methylated amorphous SiO2 with 2.8 Si-CH3/nm² and 1.4 OH/nm² (model of SiOCH), reaction O-H* + SiH3Cl → O-SiH3* + HCl, surface cell area 1.45 nm², p = 10 Pa / transition-state theory on r2SCAN+rVV10 (remark: this method missed its lab check on sticking probabilities; one patch of a glass that a learned potential made; the slab may have a lower form) / Arrhenius activation energy for reaction from the adsorbed state (250 °C) 1.00 eV / log10 of the frequency factor for reaction of the adsorbed molecule in s⁻¹ at 250 °C 11.5 / base-10 logarithm of the unimolecular rate constant from the adsorbed state in s⁻¹ at 250 °C 1.8 / log10 of the backward rate constant (s⁻¹) at 250 °C 0.9 / log10 of the reaction probability per impingement at T = 250 °C -10.4
low-density a-InGaZnO4 model with ρ = 5.24 g·cm⁻³, O atom (bonded to 3 In; 3.00 Å from the defect) at interstitial H (charge -1; as H on metal; nearest metals In at 1.8 Å, Zn at 2.7 Å, Zn at 2.7 Å, Ga at 2.9 Å and Ga at 3.3 Å) / r²SCAN (remark: not checked against measurements; a learned potential made the glass; usually not the lowest form at this charge; without the cell's charged background, about 0.2 eV higher per unit of positive charge; with the core hole its sign may differ) / O 1s binding energy shift without final-state effects, relative to the O average in the defect-free film 0.13 eV / initial-state oxygen 1s core-electron binding energy minus that of the same atom without the defect -0.10 eV